Calculated properties

At the transition-state theory on r²SCAN+rVV10 level, the reaction C3H7O* + H2O → iPrOH + OH* at a full inhibitor layer of isopropanol (bound by iPrOH → C3H7O* + ½ H2; 4.0 per nm²) on bare tungsten(110) (1.48 nm² supercell, gas pressure 10 Pa) (remark: this method missed its lab check on layers' densities and losses; includes a rearrangement of the surface; the loss may only thin the layer; the top comes before the co-reactant splits) shows a log10(r_net / s⁻¹) per site at 150 °C, competing reactions neglected of -1.9, a log10(r_net / s⁻¹) per site at 250 °C, competing reactions neglected of -0.3, a log10(r_net / s⁻¹) per site at 350 °C, competing reactions neglected of 0.7 and a log10(r_net / s⁻¹) per site at 450 °C, competing reactions neglected of 1.3.

According to transition-state theory on optB88-vdW//r²SCAN+rVV10, the reaction O-H* + HfCpCl3 → O-Hf(C5H5)Cl2* + HCl (HfCpCl3 = trichloro(cyclopentadienyl)hafnium) at a full inhibitor layer of aniline (bound by aniline + OH* → C6H6N* + H2O; 4.2 per nm²), less one molecule per cell, on amorphous HfO2 with 6.7 OH per nm² (1.19 nm² cell, gas at 10 Pa) (remark: not checked against measurements; from a constrained structure, not a true saddle; one patch of a glass that a learned potential made; other bonds change too; the true top may be higher; with estimated vibrations) has a log10(r_net / s⁻¹) per site at 150 °C, competing reactions neglected of -4.2, a log10(r_net / s⁻¹) per site at 250 °C, competing reactions neglected of -4.0 and a log10(r_net / s⁻¹) per site at 350 °C, competing reactions neglected of -3.8.

According to transition-state theory on rev-vdW-DF2//r²SCAN+rVV10, the reaction Ta(NMe2)5 → Ta(NMe2)4* + NMe2* (Ta(NMe2)5 = pentakis(dimethylamido)tantalum) at a full inhibitor layer of bis(dimethylamino)dimethylsilane (bound by SiMe2(NMe2)2 → SiC6H17N2* + ½ H2; 1.9 per nm²), less one molecule per cell, on bare ruthenium(0001) (1.57 nm² supercell, gas pressure 10 Pa) (remark: not checked against measurements; from a constrained structure, not a true saddle; the inhibitors move aside, over an unknown barrier; the top may be a constrained point on the way into the layer; with estimated vibrations) has a log10(r_net / s⁻¹) per site at 150 °C, competing reactions neglected of -14.6, a log10(r_net / s⁻¹) per site at 250 °C, competing reactions neglected of -13.1 and a log10(r_net / s⁻¹) per site at 350 °C, competing reactions neglected of -12.2.

According to transition-state theory on rev-vdW-DF2//r²SCAN+rVV10, the reaction Mo(CO)6 → Mo(CO)5* + CO on α-cristobalite SiO₂(101) with a surface Si-H density of 4.9 nm⁻² (1.63 nm² supercell, gas pressure 10 Pa) (remark: this method missed its lab check on sticking probabilities; a lower path may exist; the saddle may be that of another motion) has a log10(r_net / s⁻¹) per site at 150 °C, competing reactions neglected of -15.4, a log10(r_net / s⁻¹) per site at 250 °C, competing reactions neglected of -12.3, a log10(r_net / s⁻¹) per site at 350 °C, competing reactions neglected of -10.2 and a log10(r_net / s⁻¹) per site at 450 °C, competing reactions neglected of -8.6.

According to transition-state theory on rev-vdW-DF2//r²SCAN+rVV10, the reaction Ru(EtCp)2 → Ru(EtCp)* + EtCp* (Ru(EtCp)2 = bis(ethylcyclopentadienyl)ruthenium) at a full inhibitor layer of 1,2-ethanedithiol (bound by ethanedithiol → C2H5S2* + ½ H2; 6.1 per nm²) on bare copper(111) (1.48 nm² supercell, gas pressure 10 Pa) (remark: not checked against measurements; a surface atom is drawn up, over an unknown barrier; from a constrained structure, not a true saddle; the final products' energy is unknown; with estimated vibrations) has a log10(r_net / s⁻¹) per site at 150 °C, competing reactions neglected of -27.4, a log10(r_net / s⁻¹) per site at 250 °C, competing reactions neglected of -22.2 and a log10(r_net / s⁻¹) per site at 350 °C, competing reactions neglected of -18.7.

According to transition-state theory on r²SCAN+rVV10, the reaction [C4H9S]* + GaMe3 → Me* + [C4H9S]GaMe2 (GaMe3 = trimethylgallium) at a full inhibitor layer of butanethiol (bound by BuSH → C4H9S* + ½ H2; 5.6 per nm²), less one molecule per cell, on bare TiN(100) slab (1.78 nm² supercell, gas pressure 10 Pa) (remark: not checked against measurements; from a constrained structure, not a true saddle; in the adsorbed product the ligand only bridges to the surface; the products lie above the transition state; the reference layer relaxed to a lower form; the separated products may be too high; the top may be a constrained point on the way into the layer; with estimated vibrations) has a log10(r_net / s⁻¹) per site at 150 °C, competing reactions neglected of -13.5, a log10(r_net / s⁻¹) per site at 250 °C, competing reactions neglected of -9.8 and a log10(r_net / s⁻¹) per site at 350 °C, competing reactions neglected of -7.3.